DFT results

Crystal  Space group  Theory  Result
Cs2TeBr2F4  I4/mmm  r2SCAN+rVV10  density-of-states mass of conduction electrons 6.4 mₑ; effective density of states for electrons at T = 300 K 4e+20 cm^-3; spacing of the two lowest CBs 1.79 eV; hole mass 1.2 mₑ; density-of-states mass md* for holes 4.4 mₑ; 300 K effective density of valence-band states NV 2.3e+20 cm^-3
BaNi(SeO3)2  C2/c  r2SCAN+U  density-of-states mass of conduction electrons 3.2 mₑ; effective density of states for electrons at T = 300 K 1.4e+20 cm^-3; splitting between the lowest CB and the next like-spin CB 0.00 eV; energy offset to the CBM of the other spin channel 1.99 eV; hole mass 4.0 mₑ; density-of-states mass md* for holes 2.3 mₑ
Fe10OF19  P1  r2SCAN+U  density-of-states mass of conduction electrons 15 mₑ; effective density of states for electrons at T = 300 K 1.5e+21 cm^-3; splitting between the lowest CB and the next like-spin CB 0.09 eV; energy offset to the CBM of the other spin channel 1.60 eV; density-of-states mass md* for holes 26 mₑ; 300 K effective density of valence-band states NV 3.3e+21 cm^-3
ordered CdTe0.25S0.75  R3m  r2SCAN+rVV10  density-of-states mass of conduction electrons 0.12 mₑ; effective density of states for electrons at T = 300 K 9.9e+17 cm^-3; spacing of the two lowest CBs 1.24 eV; hole mass 0.73 mₑ; density-of-states mass md* for holes 2.0 mₑ; 300 K effective density of valence-band states NV 7e+19 cm^-3
Li4PtGeO6  C2  r²SCAN  density-of-states mass of conduction electrons 6.1 mₑ; effective density of states for electrons at T = 300 K 3.8e+20 cm^-3; spacing of the two lowest CBs 0.18 eV; hole mass 3.1 mₑ; density-of-states mass md* for holes 3.2 mₑ; 300 K effective density of valence-band states NV 1.4e+20 cm^-3
Dy2GeTaN5  Cmc2_1  r²SCAN  density-of-states mass of conduction electrons 0.51 mₑ; effective density of states for electrons at T = 300 K 9e+18 cm^-3; spacing of the two lowest CBs 1.07 eV; hole mass 0.87 mₑ; density-of-states mass md* for holes 0.91 mₑ; 300 K effective density of valence-band states NV 2.2e+19 cm^-3
CoAsO4  I4_1md  r2SCAN+U  density-of-states mass of conduction electrons 0.87 mₑ; effective density of states for electrons at T = 300 K 2e+19 cm^-3; spacing of the two lowest CBs 0.00 eV; hole mass 3.9 mₑ; density-of-states mass md* for holes 5.7 mₑ; 300 K effective density of valence-band states NV 3.4e+20 cm^-3
palladium hexafluoroantimonate  P-1  r2SCAN+rVV10  density-of-states mass of conduction electrons 12 mₑ; effective density of states for electrons at T = 300 K 1e+21 cm^-3; spacing of the two lowest CBs 2.42 eV; hole mass 21 mₑ; density-of-states mass md* for holes 21 mₑ; 300 K effective density of valence-band states NV 2.3e+21 cm^-3
C2H5FeN2O3S  C2/c  r2SCAN+rVV10  density-of-states mass of conduction electrons 13 mₑ; effective density of states for electrons at T = 300 K 1.1e+21 cm^-3; splitting between the lowest CB and the next like-spin CB 0.00 eV; hole mass 4.6 mₑ; density-of-states mass md* for holes 6.2 mₑ; 300 K effective density of valence-band states NV 3.9e+20 cm^-3
Na4Cr3UO14  P-1  r²SCAN  density-of-states mass of conduction electrons 21 mₑ; effective density of states for electrons at T = 300 K 2.4e+21 cm^-3; spacing of the two lowest CBs 0.00 eV; hole mass 11 mₑ; density-of-states mass md* for holes 12 mₑ; 300 K effective density of valence-band states NV 1.1e+21 cm^-3
K5HF4  R-3m  r²SCAN  density-of-states mass of conduction electrons 0.56 mₑ; effective density of states for electrons at T = 300 K 1e+19 cm^-3; spacing of the two lowest CBs 0.56 eV; hole mass 4.5 mₑ; density-of-states mass md* for holes 6.7 mₑ; 300 K effective density of valence-band states NV 4.3e+20 cm^-3
Rb2PdI3F  Amm2  r2SCAN+rVV10  density-of-states mass of conduction electrons 0.87 mₑ; effective density of states for electrons at T = 300 K 2e+19 cm^-3; spacing of the two lowest CBs 3.50 eV; hole mass 1.6 mₑ; density-of-states mass md* for holes 3.0 mₑ; 300 K effective density of valence-band states NV 1.3e+20 cm^-3